With HSE06 on r²SCAN geometries, we obtain for interstitial N at the Frank partial of vacancy type in elemental silicon (Si) (space group No. 227) (Burgers vector 1/3⟨111⟩, line along ⟨110⟩, fault plane (111), core structure: 5/7 ring, with every atom fourfold, one defect per 15.4 Å of line) (remark: the same calculation in r2SCAN missed its lab check) a defect–dislocation interaction energy at defect charge q = 0, with attraction counted as positive of 2.49 eV, a defect–dislocation interaction energy at defect charge q = +1, with attraction counted as positive of 2.37 eV and a defect–dislocation interaction energy at defect charge q = -1, with attraction counted as positive of 2.56 eV.

Calculations on V on Si's site at the threading edge (a-type) dislocation in SiC (space group P63mc) (4H polytype, Burgers vector 1/3⟨11-20⟩, line along [0001], glide plane (1-100), lowest core structure found, one defect per 10.1 Å of line) with dielectric-dependent r²SCAN hybrid on r²SCAN geometries (remark: the same calculation in r2SCAN missed its lab check in Si; may not be converged with the cell's size; a better reconstructed core would probably bind less) yield an E_b to the dislocation (E_b > 0 attractive), E_F at midgap, q_core = -1, q_bulk = 0 of 2.53 eV.

With HSE06 on r²SCAN geometries, we obtain for Sn on Ga's site at the As core of the 90° Shockley partial in gallium monoarsenide (GaAs) (space group No. 216) (Burgers vector 1/6⟨112⟩, line along ⟨110⟩, glide plane (111), core structure: glide set, with the double-period reconstruction, one defect per 16.0 Å of line) (remark: the same calculation in r2SCAN missed its lab check in Si; includes the potential of a charged line, which depends on the cell) an E_b to the dislocation (E_b > 0 attractive), E_F at midgap, q_core = -1, q_bulk = +1 of -0.08 eV and a defect–dislocation interaction energy at defect charge q = +1, with attraction counted as positive of -0.12 eV.

Calculations on Mg on Al's site at the Al core of the 90° Shockley partial in aluminium arsenide (AlAs) (space group No. 216) (Burgers vector 1/6⟨112⟩, line along ⟨110⟩, glide plane (111), core structure: glide set, with the double-period reconstruction, one defect per 16.1 Å of line) with r2SCAN (remark: this method missed its lab check in Si; includes the potential of a charged line, which depends on the cell) yield an E_b to the dislocation (E_b > 0 attractive), E_F at midgap, q_core = +1, q_bulk = -1 of 0.64 eV and a defect–dislocation interaction energy at defect charge q = -1, with attraction counted as positive of 0.13 eV.

With dielectric-dependent r²SCAN hybrid on r²SCAN geometries, we obtain for O on P's site at the P core of the 30° Shockley partial in indium monophosphide (InP) (space group No. 216) (Burgers vector 1/6⟨112⟩, line along ⟨110⟩, glide plane (111), core structure: glide set, with its core atoms paired along the line, one defect per 16.7 Å of line) (remark: the same calculation in r2SCAN missed its lab check in Si; includes the potential of a charged line, which depends on the cell) an E_b to the dislocation (E_b > 0 attractive), E_F at midgap, q_core = -1, q_bulk = +1 of 1.07 eV.

With HSE06 on r²SCAN geometries, we obtain for W on C's site at the Lomer edge dislocation in carbon (C) (space group No. 227) (Burgers vector 1/2⟨110⟩, line along ⟨110⟩, glide plane (001), core structure: 5/7 ring, one defect per 10.1 Å of line) (remark: the same calculation in r2SCAN missed its lab check in Si; the crystal between the cell's cores is strongly sheared) a binding energy to the dislocation (positive = attractive) at a Fermi level 0.03 eV above the VBM of 7.69 eV and a binding energy to the dislocation (positive = attractive) at a Fermi level 4.49 eV above the VBM of 10.20 eV.

Calculations on Nb on Al's site at the 1/2⟨110⟩ edge dislocation in Al (space group Fm-3m) (Burgers vector 1/2⟨110⟩, line along ⟨112⟩, glide plane (111), one defect per 9.8 Å of line) with RPBE on PBEsol geometries (remark: the same calculation in r2SCAN missed its lab check; only the best place tried, as it's hardly bound or is repelled) yield a dislocation binding energy E_b (E_b > 0 means attraction) of -0.04 eV.

Calculations on Rh on Pd's site at the 1/2⟨110⟩ edge dislocation in Pd (space group Fm-3m) (Burgers vector 1/2⟨110⟩, line along ⟨112⟩, glide plane (111), one defect per 9.5 Å of line) with RPBE on PBEsol geometries (remark: the same calculation in r2SCAN missed its lab check in other metals) yield a dislocation binding energy E_b (E_b > 0 means attraction) of 0.04 eV.

With r²SCAN on PBEsol geometries, we obtain for Ga on W's site at the 1/2⟨111⟩ 71° mixed dislocation in W (space group Im-3m) (Burgers vector 1/2⟨111⟩, line along ⟨111⟩, glide plane (110), one defect per 8.2 Å of line) (remark: this method missed its lab check) a dislocation binding energy E_b (E_b > 0 means attraction) of 0.99 eV.

Calculations on Ar on Ta's site at the ⟨100⟩ edge dislocation in elemental tantalum (Ta) (space group No. 229) (Burgers vector b = ⟨100⟩, ξ = ⟨011⟩, glide on (011), linear defect density of 1 per 9.3 Å) with PBEsol (remark: the same calculation in r2SCAN missed its lab check) yield a dislocation binding energy E_b (E_b > 0 means attraction) of 2.15 eV.

Calculations on Be on Ga's site at the Ga core of the 90° Shockley partial in gallium(III) antimonide (GaSb) (space group No. 216) (Burgers vector 1/6⟨112⟩, line along ⟨110⟩, glide plane (111), core structure: glide set, with the double-period reconstruction, one defect per 17.3 Å of line) with HSE06 on r²SCAN geometries (remark: the same calculation in r2SCAN missed its lab check in Si; only the best place tried, as it's hardly bound or is repelled; includes the potential of a charged line, which depends on the cell; an electronic state is unsure) yield a defect–dislocation interaction energy at defect charge q = -1, with attraction counted as positive of -0.19 eV.

Calculations on Ru on Ag's site at the 1/2⟨110⟩ edge dislocation in metallic silver (Ag) (space group No. 225) (slip vector 1/2⟨110⟩ on (111), line sense along ⟨112⟩, one defect per 9.9 Å of dislocation length) with RPBE on PBEsol geometries (remark: the same calculation in r2SCAN missed its lab check) yield a dislocation binding energy E_b (E_b > 0 means attraction) of 0.00 eV.